Computed values

Ta4Nb2C3 (tantalum niobium carbide) (space group P3m1) was studied in HSE06 hybrid DFT, where its lowest zone-centre optic mode frequency (negative when imaginary) equals 62.61 cm⁻¹.

α-Na2UO4 (+1.5% shear strain between [100] and [010]) was studied in r2SCAN meta-GGA (remark: without LO-TO splitting), where its highest Γ-point phonon frequency equals 761 cm⁻¹.

Within PBEsol+SOC, CrTi2NbN4 (chromium titanium niobium nitride) (space group C2/m) is found to have a net magnetization of 0.10 Bohr magnetons per atom.

NbCrSi3C5 (space group P3m1) was studied in DFT (PBEsol), where its formation energy equals 0.05 eV per atom.